DFT results

Q: What does optB88-vdW//rev-vdW-DF2 give for the reaction AlH(CH3)2* → AlH(CH3)* + CH3* on Al/Ni-terminated NiAl(110) precovered with 3.0 (EtCp) per nm² (lateral cell area: 1.64 nm²) (remark: the same calculation in rev-vdW-DF2 missed its lab check on clean surfaces' barriers; the saddle has no imaginary mode on a rigid slab)?
A: The activation barrier relative to the adsorbed reactant is 0.58 eV.

Task: estimate the optB88-vdW//rev-vdW-DF2 result for Al(CH3)I2(ads) → Al(CH3)I(ads) + I(ads) on the Mo(110) surface (remark: the same calculation in rev-vdW-DF2 missed its lab check; a bond is so stretched that an adsorbate may be little more than its pieces; a pose with a barely broken bond is lower).
Answer: activation barrier relative to the adsorbed reactant 0.12 eV

Task: estimate the rev-vdW-DF2 result for the reaction CH3OH* → CH3* + OH* on Ru(0001) precovered with 1.9 (MeCp) per nm² (lateral cell area: 1.59 nm²) (remark: this method missed its lab check on clean surfaces' barriers).
Answer: activation barrier relative to the adsorbed reactant 1.43 eV, ETS − E(separately adsorbed products) 2.40 eV and saddle-point energy with respect to the gaseous reactant 0.85 eV

Task: estimate the optB88-vdW//rev-vdW-DF2 result for the reaction Al(Me-amd)(C2H5)* → Al(Me-amd)* + C2H5* on Al/Ru-terminated RuAl(110) (Me-amd: N,N'-dimethylacetamidinate) (remark: the same calculation in rev-vdW-DF2 missed its lab check).
Answer: activation barrier relative to the adsorbed reactant 0.23 eV

Q: What does rev-vdW-DF2 give for N2H4(ad) → NH2NH(ad) + H(ad) on EtCp/Rh(211) (EtCp precoverage 1.7 × 10¹⁴ cm⁻²) (lateral cell area: 1.78 nm²) (remark: this method missed its lab check on clean surfaces' barriers)?
A: The activation barrier relative to the adsorbed reactant is 0.66 eV and the ETS − E(separately adsorbed products) is 1.04 eV.

Q: What does rev-vdW-DF2 give for the reaction SiCl3CH3* → CH3* + SiCl3* on Co(0001) (remark: this method missed its lab check; the path may rise further; only an estimate, as no saddle converged; further bonds break past the saddle)?
A: The activation barrier relative to the adsorbed reactant is 1.02 eV and the saddle-point energy with respect to the gaseous reactant is 0.55 eV.

Task: estimate the rev-vdW-DF2 result for the reaction P(CH3)3* → P(CH3)2* + CH3* on Al/Cu-terminated θ-CuAl2(101) (remark: this method missed its lab check).
Answer: activation barrier relative to the adsorbed reactant 1.80 eV and saddle-point energy with respect to the gaseous reactant 0.58 eV

Task: estimate the rev-vdW-DF2 result for SiH4* → SiH3* + H* on Si-terminated HfSi(210) (b < c < a) (remark: this method missed its lab check).
Answer: activation barrier relative to the adsorbed reactant 0.19 eV and saddle-point energy with respect to the gaseous reactant -1.01 eV

Task: estimate the optB88-vdW//rev-vdW-DF2 result for the reaction Ir(C2H4)2(acac)* → Ir(C2H4)(acac)* + C2H4* on Ir(211) precovered with 4.4 Al per nm² (1.82 nm² cell, acac: acetylacetonate) (remark: the same calculation in rev-vdW-DF2 missed its lab check on clean surfaces' barriers; an adsorbed state may be short-lived; DFT didn't follow the whole path).
Answer: activation barrier relative to the adsorbed reactant 0.62 eV

Q: What does optB88-vdW//rev-vdW-DF2 give for the reaction Pt(CH3)3(Cp)* → Pt(CH3)3* + (Cp)* on Si-terminated PtSi(011) (axes b < a < c) precovered with 15.8 Si per nm² (lateral cell area: 1.58 nm²) (remark: the same calculation in rev-vdW-DF2 missed its lab check on clean surfaces' barriers; the search may have missed a lower arrangement of the layer; DFT didn't follow the whole path)?
A: The activation barrier relative to the adsorbed reactant is 0.36 eV and the saddle-point energy with respect to the gaseous reactant is -0.42 eV.

Task: estimate the optB88-vdW//rev-vdW-DF2 result for fluorine transfer to the surface (WF6* → WF5* + F*) on tetragonal WSi2(112) with Si termination and an initial Si adatom density of 14.5 nm⁻² (lateral cell area: 1.24 nm²) (remark: the same calculation in rev-vdW-DF2 missed its lab check on clean surfaces' barriers; an adsorbed state may be short-lived; the search may have missed a lower arrangement of the layer; the saddle is mainly another motion than the bond's breaking).
Answer: activation barrier relative to the adsorbed reactant 0.09 eV

Q: What does RPBE//rev-vdW-DF2 give for the surface reaction CpHf(N(CH3)2)3(ads) → Hf(N(CH3)2)3(ads) + Cp(ads) on Hf/N-terminated HfN(100) (remark: a much lower path may exist; only an estimate, as no saddle converged; the reactant is unbound in this method, so this means little)?
A: The activation barrier relative to the adsorbed reactant is 0.92 eV.

Q: What does RPBE//rev-vdW-DF2 give for the reaction SiBrCl* → SiBr* + Cl* on Mo/Si-terminated tetragonal MoSi2(110) (remark: the saddle is mainly another motion than the bond's breaking)?
A: The activation barrier relative to the adsorbed reactant is 0.42 eV.

Q: What does RPBE//rev-vdW-DF2 give for the reaction Si3H8* → SiH3SiH2SiH2* + H* on Si-terminated CoSi2(111) precovered with 1.3 iPr-amd per nm² (1.49 nm² cell, iPr-amd: N,N'-diisopropylacetamidinate) (remark: the reactant is unbound in this method, so this means little)?
A: The activation barrier relative to the adsorbed reactant is 1.62 eV.